DFT results

## tetrataenite (NiFe), Cr-for-Fe substitution, 6.25% Cr doping
PBEsol results
remark: doubtful
DOS near EF (about ±0.4 eV): 0.829 states/eV per atom
spin polarization ratio near the Fermi energy: -30.22 %
total magnetic moment per cell: 44.82 Bohr magnetons
highest spin moment of any atom: 2.560 Bohr magnetons

## In2Te2S (Cm), Cd-for-In substitution (next to 1 S and 3 Te), on 1 of 12 sublattice sites
LDA results
remark: doubtful
DOS near EF (about ±0.4 eV): 0.151 states/eV per atom

## FeCoP (P-62m)
revPBE results
remark: doubtful: the average over energy may be far from the value at the Fermi level itself, and can even change the other way
DOS near EF (about ±0.4 eV): 0.628 states/eV per atom
spin polarization ratio near the Fermi energy: -52.25 %

## VIr3 (I4/mmm), neutral Ir-site vacancy (site 1 of 2), 32 atoms per supercell
r2SCAN results
DOS near EF (about ±0.4 eV): 0.800 states/eV per atom

## ZrReSi (P31m)
r2SCAN results
DOS near EF (about ±0.4 eV): 0.250 states/eV per atom

## MoRu5 (P-6m2), Co substituting for Ru (site 3 of 3), 5% Co
PBE results
DOS near EF (about ±0.4 eV): 0.918 states/eV per atom

## EuCo2Al9 (P6/mmm), neutral Al interstitial, 24-atom cell
PBE results
DOS near EF (about ±0.4 eV): 0.487 states/eV per atom
spin polarization ratio near the Fermi energy: 43.42 %
total magnetic moment per cell: 14.14 Bohr magnetons
highest spin moment of any atom: 6.608 Bohr magnetons

## AgIn (Pm)
r2SCAN results
DOS near EF (about ±0.4 eV): 0.297 states/eV per atom

## WTaS4 (P-6m2), Br substituting for S (next to 3 Ta), 1 in 16
PBE results
DOS near EF (about ±0.4 eV): 0.245 states/eV per atom

## rutile-type RuO2
PBE results
DOS near EF (about ±0.4 eV): 0.637 states/eV per atom

## ScTaC2 (R-3m), W-for-Ta substitution, on 1 of 7 sublattice sites
PBEsol results
DOS near EF (about ±0.4 eV): 0.174 states/eV per atom

## TaNbAl6 (Cmmm), W substituting for Nb, under -0.75% of biaxial strain in the (010) plane ({001} on the underlying tetragonal axes), 1 in 4
r2SCAN results
DOS near EF (about ±0.4 eV): 0.147 states/eV per atom

## WTi3Si4 (Pmm2), Sc-for-Ti substitution (site 1 of 3), on 1 of 12 sublattice sites
r2SCAN results
DOS near EF (about ±0.4 eV): 0.520 states/eV per atom

## Ir2PtNiSi4 (Pm), Au-for-Ir substitution (next to 2 Ir, 2 Ni and 6 Si), on 1 of 8 sublattice sites
r2SCAN results
DOS near EF (about ±0.4 eV): 0.224 states/eV per atom

## La2Al3Ru (R-3m)
PBE results
DOS near EF (about ±0.4 eV): 0.686 states/eV per atom
excess enthalpy over a mechanical mixture of Fd-3m LaRu2 and Fd-3m LaAl2: -65.92 meV/atom

## LiAg3 (P63/mmc), Zn-for-Li substitution, +3% equibiaxial strain parallel to (0001), Zn doping level 25%
revPBE+D3(BJ) results
remark: doubtful
DOS near EF (about ±0.4 eV): 0.254 states/eV per atom

## CaZn2Sb2 (P-3m1), neutral Zn-site vacancy, 30 atoms per supercell
AM05 results
DOS near EF (about ±0.4 eV): 0.196 states/eV per atom

## RhNiAl2 (P4/mmm)
r2SCAN results
DOS near EF (about ±0.4 eV): 0.396 states/eV per atom

## Ba2CuO2Se (P4/mmm)
PW91+U results
remark: doubtful
DOS near EF (about ±0.4 eV): 0.252 states/eV per atom

## Sn4S2Te5Se (Pm)
LAK results
DOS near EF (about ±0.4 eV): 0.352 states/eV per atom

## Si2CGe (P-4m2)
GFN1-xTB (tight binding) results
DOS near EF (about ±0.4 eV): 0.057 states/eV per atom

## Pt2CuAl6 (P-3m1), Ge-for-Al substitution (next to 6 Al and 4 Pt), 4.17% Ge doping
PBEsol results
DOS near EF (about ±0.4 eV): 0.329 states/eV per atom

## TiAl3 (C2/m), Ta-for-Ti substitution, on 1 of 8 sublattice sites
PBE results
DOS near EF (about ±0.4 eV): 0.363 states/eV per atom

## AgPAsI (Pmm2), S-for-As substitution, on 1 of 8 sublattice sites
r2SCAN+rVV10 results
DOS near EF (about ±0.4 eV): 0.286 states/eV per atom